According to r2SCAN+rVV10, atomic F adsorbed on bare cubic TaN(100), distorted (at an adsorbate coverage of 0.65 per square nanometre) (remark: distant slab atoms move, so it may depend on the cell's size; the thin slab distorts; the surface is metastable, as it has a lower form) has a shortest bond from adsorbate F to surface Ta of 1.91 Å.